Simulation summary

Compound & Space group & Case & Functional & Result \\
\hline
BaPtSi & P213 & (210) surface & r2SCAN meta-GGA & surface energy 1.0 J/m² \\
MnGe₂O₆ & Pbcn & - & r2SCAN meta-GGA & energy of formation -1.8 eV per atom \\
HfVN₂ & I4₁/amd & - & r2SCAN meta-GGA & largest atomic moment 1.82 μB; magnetisation 0.00 T \\
PtV₂O₆ & C2/c & - & r2SCAN+U & density 5.26 g/cm³; energy above competing phases 18 meV/atom \\
HfO2 & Pbca & (310) surface & r2SCAN meta-GGA & surface energy 1.4 J/m² \\
Ga2SiO5 & Pnnm & - & r2SCAN meta-GGA & electrons' distance to the next band at their edge 2.58 eV; holes' least distance to the next band, among the states near their edge 0.00 eV; hole mass in the lightest direction 3.45 mₑ; hole mass in the heaviest direction 15.69 mₑ; distance from the holes' edge to the other spin's 0.00 eV; holes' distance to the next band at their edge 0.06 eV \\
BaSrTi₂Si₂O₁₀ & Pc & - & r2SCAN meta-GGA & energy of formation -3.3 eV per atom \\
Ba₂Sc₈Ni₇Sb₈S₂ & P-4m2 & - & r2SCAN meta-GGA & shear modulus 52 GPa; Young's modulus 128 GPa \\